Calculated properties

clean α-Al₂O₃(0001) surface, ordered monolayer of the phosphonic acid C11H25O4P (R-PO(OH)2 → RPO3H* + H*, R = 11-hydroxyundecyl, H* on a surface anion), 5.11 molecules per nm², 1 per cell by BEEF-vdW on rev-vdW-DF2 geometries (remark: this kind of calculation missed its lab check; such changes were mostly too negative; protons moved, so the layer isn't quite the equation's product; includes a rearrangement of the surface) → ΔWF upon coating (vacuum-level offset, band bending not included) -0.72 eV
bare W(110), ordered monolayer of the phosphonic acid C12H24F3O3P (R-PO(OH)2 → RPO3H* + ½ H2, R = 12,12,12-trifluorododecyl), 3.54 molecules per nm², 1 per cell by rev-vdW-DF2 (remark: this kind of calculation missed its lab check; such changes were mostly too negative) → work function change upon coating -1.37 eV